Computed values

When the reaction SH* → S* + H* (decomposition of an adsorbed fragment; the group's H moves to a surface P atom that is three or more bonds from its site, and its S atom bonds to a surface Ga atom that is two bonds from its site) at two bonded surface atoms (Ga-SH and P-H) on otherwise pristine GaP(110) surface (cell area 1.25 nm²) is calculated with r2SCAN+rVV10, the newly formed H–P bond distance in the final state is 1.46 Å and the newly formed S–Ga bond distance in the final state is 2.38 Å.